1. In3Se4 in C2/m: PET-OMat-S (machine-learned potential) Voigt–Reuss–Hill shear modulus 15.36 GPa, Young's modulus (Voigt–Reuss–Hill average) 40.40 GPa, Voigt-Reuss-Hill Poisson ratio ν_VRH 0.315, longitudinal sound speed in the polycrystalline material 3.145 km s⁻¹, transverse wave speed cT in a polycrystalline solid 1.635 km s⁻¹, elastic-constant Debye temperature TD 181.0 K
2. Y₄ScCu₅ in #123: MACE-MPA-0 (machine-learned potential) Voigt–Reuss–Hill shear modulus 37.00 GPa, Young's modulus (Voigt–Reuss–Hill average) 95.00 GPa, second-order elastic constant C11 107.1 GPa, second-order elastic constant C12 53.46 GPa, second-order elastic constant C13 52.11 GPa, second-order elastic constant C33 132.4 GPa